Computed values

[r2SCAN] Ti6InSb (Amm2, #38): N(EF) = 0.59 per eV per atom
[r2SCAN] Nb5Ir4Ga (P4/mmm, #123): N(EF) = 0.77 per eV per atom
[r2SCAN] Co6NiP4 (P-6m2, #187): N(EF) = 0.38 per eV per atom
[r2SCAN+rVV10] La6Sb2Te3S (C2/m, #12): N(EF) = 0.36 per eV per atom
[r2SCAN] V3FeRu4 (R-3m, #166): N(EF) = 0.75 per eV per atom
[r2SCAN] BaGaSn (P-6m2, #187): N(EF) = 0.44 per eV per atom
[r2SCAN] La3Pt8Bi (R3m, #160): N(EF) = 0.49 per eV per atom
[r2SCAN] Ba2Ag2In3 (C2/m, #12): N(EF) = 0.52 per eV per atom
[r2SCAN] CuPdPtSe4 (Imma, #74): N(EF) = 0.47 per eV per atom
[r2SCAN] RhPd8Zn2 (C2/m, #12): N(EF) = 0.97 per eV per atom
[r2SCAN] Sc3Ni2Si4 (Pnma): N(EF) = 0.37 per eV per atom
[r2SCAN] Mg2Ir2In (P4/mbm, #127): N(EF) = 0.18 per eV per atom